At the r2SCAN+SOC level, holes in Ba2TaO3N (Cmcm) shows a Seebeck coefficient at 300 K (doping 1e+18 per cm³) of 529 μV/K, a Seebeck coefficient at 300 K (doping 1e+19 per cm³) of 331 μV/K, a Seebeck coefficient at 300 K (doping 1e+20 per cm³) of 136 μV/K and a Seebeck coefficient at 300 K (doping 1e+21 per cm³) of 20 μV/K.
According to HSE06+SOC, electrons as charge carriers in AlZn2CuS4 (No. 121) has a Seebeck coefficient at 300 K (doping 1e+18 per cm³) of -302 μV/K, a Seebeck coefficient at 300 K (doping 1e+19 per cm³) of -127 μV/K and a Seebeck coefficient at 300 K (doping 1e+20 per cm³) of -33 μV/K.
At the HSE06+SOC level, holes in Ba4O3 (P-43m) shows a Seebeck coefficient at 300 K (doping 1e+18 per cm³) of 537 μV/K, a Seebeck coefficient at 300 K (doping 1e+19 per cm³) of 340 μV/K, a Seebeck coefficient at 300 K (doping 1e+20 per cm³) of 159 μV/K and a Seebeck coefficient at 300 K (doping 1e+21 per cm³) of 61 μV/K.
According to HSE06+SOC, electrons as charge carriers in GaZn2O2N (No. 36) has a Seebeck coefficient at 300 K (doping 1e+18 per cm³) of -302 μV/K, a Seebeck coefficient at 300 K (doping 1e+19 per cm³) of -127 μV/K and a Seebeck coefficient at 300 K (doping 1e+20 per cm³) of -34 μV/K.